Computed values

MgZn7Se8 (space group F-43m), F_{i}, an ordered alloy, with the pure elements as reservoirs by rev-vdW-DF2 with HSE06 band edges (remark: a lower state may be missing; not checked against measurements) → formation energy ΔE_f with the Fermi level at the center of the bandgap -2.39 eV, q minimizing the formation energy E_f(q) at E_F = E_g/2 above the VBM -1 e